Calculated properties

1. TaCr2 (space group Fd-3m), Li substituting for Cr, 25% Li: r²SCAN mean density of states in a window of roughly ±0.4 eV centred on EF 0.882 states/eV per atom
2. trigonal Pd2PtZn3Zr3 (space group No. 157): LDA mean density of states in a window of roughly ±0.4 eV centred on EF 0.732 states/eV per atom
3. triclinic RhSi3Y3 (space group No. 2), Pt-on-Rh substitution, 1 in every 4 substituted: SOGGA11 mean density of states in a window of roughly ±0.4 eV centred on EF 0.595 states/eV per atom
4. TaMo3 (space group P4/nmm), Zr substituting for Ta, 1 in 8: HSE mean density of states in a window of roughly ±0.4 eV centred on EF 0.342 states/eV per atom
5. tetragonal Ga2Ru2Sc (space group No. 127): optB88-vdW mean density of states in a window of roughly ±0.4 eV centred on EF 0.413 states/eV per atom
6. NbSi2 (space group P3112), Ti substituting for Nb, 1 in 9: GGA-PBEsol mean density of states in a window of roughly ±0.4 eV centred on EF 0.322 states/eV per atom
7. tetragonal Cu2In2PdPtZr2 (space group No. 115), neutral In-on-Pd antisite defect, 32-atom supercell: r²SCAN mean density of states in a window of roughly ±0.4 eV centred on EF 0.295 states/eV per atom
8. trigonal Mo3S4Se4Ti (space group No. 156): rVV10 mean density of states in a window of roughly ±0.4 eV centred on EF 0.171 states/eV per atom
9. PdAu2Ag5 (space group Pbam), neutral Pd-on-Au antisite, 32-atom cell: GGA-PBEsol mean density of states in a window of roughly ±0.4 eV centred on EF 0.287 states/eV per atom
10. rhombohedral chromium aluminum carbide (space group No. 166), Ga-on-Al substitution, 1 in every 7 substituted: r²SCAN mean density of states in a window of roughly ±0.4 eV centred on EF 0.632 states/eV per atom, spin polarisation near the Fermi level -17.05 %, net spin magnetisation per cell 12.49 μ_B, largest single-site spin moment (m_max) 1.323 μ_B
11. tetragonal AuNb2Pt9 (space group No. 123), neutral Au-on-Nb antisite defect, 24-atom supercell: GGA-PBEsol mean density of states in a window of roughly ±0.4 eV centred on EF 0.787 states/eV per atom
12. tetragonal Al2TaTi (space group No. 123), neutral vacancy on the Ta sublattice, 32-atom supercell: HSE mean density of states in a window of roughly ±0.4 eV centred on EF 0.463 states/eV per atom
13. triclinic Mn2RhSe4 (space group No. 1), neutral vacancy on the Se sublattice (next to 4 Mn and 1 Rh), 35-atom supercell: r²SCAN mean density of states in a window of roughly ±0.4 eV centred on EF 0.316 states/eV per atom, spin polarisation near the Fermi level -35.32 %, net spin magnetisation per cell 2.905 μ_B, largest single-site spin moment (m_max) 4.358 μ_B
14. Heusler Cu2GaSc (space group No. 225), W-on-Sc substitution, 1 in every 8 substituted: GGA-PBEsol mean density of states in a window of roughly ±0.4 eV centred on EF 0.311 states/eV per atom
15. In5As2Sb3 (space group C2/m), neutral Sb-on-In antisite (site 1 of 3), 30-atom cell: r²SCAN mean density of states in a window of roughly ±0.4 eV centred on EF 0.478 states/eV per atom
16. tetragonal Ca2IrSn8 (space group No. 123): HSE mean density of states in a window of roughly ±0.4 eV centred on EF 0.319 states/eV per atom
17. orthorhombic CuRh2Sn2 (space group No. 51): HISS mean density of states in a window of roughly ±0.4 eV centred on EF 0.345 states/eV per atom
18. trigonal Ba6RhSb2 (space group No. 157), neutral N at an interstitial site, 27-atom supercell: HSE mean density of states in a window of roughly ±0.4 eV centred on EF 0.636 states/eV per atom
19. trigonal S5Sn4Te3 (space group No. 156), neutral vacancy on the S sublattice (site 3 of 5), 36-atom supercell: r2SCAN+D3(BJ)+SOC mean density of states in a window of roughly ±0.4 eV centred on EF 0.416 states/eV per atom
20. monoclinic Ge3Sc2Te6 (space group No. 8), As-on-Te substitution (site 3 of 6), 1 in every 18 substituted: rVV10 (remark: doubtful: it relaxed to a cell whose proportions differ from the given one's by over 8%) mean density of states in a window of roughly ±0.4 eV centred on EF 0.208 states/eV per atom
21. hexagonal Rh3W (space group No. 194), Sn-on-W substitution, 1 in every 6 substituted: HSE mean density of states in a window of roughly ±0.4 eV centred on EF 0.519 states/eV per atom
22. tetragonal AlCo2Ir2MgTi2 (space group No. 115): r2SCAN+rVV10 mean density of states in a window of roughly ±0.4 eV centred on EF 0.312 states/eV per atom, spin polarisation near the Fermi level 63.19 %, largest single-site spin moment (m_max) 1.115 μ_B
23. cubic F5Nb2 (space group No. 229): r²SCAN (remark: doubtful: the average over energy may be far from the value at the Fermi level itself, and can even change the other way) mean density of states in a window of roughly ±0.4 eV centred on EF 0.134 states/eV per atom
24. trigonal dititanium nitride (space group No. 164), O-on-N substitution, 1 in every 9 substituted: LDA mean density of states in a window of roughly ±0.4 eV centred on EF 0.806 states/eV per atom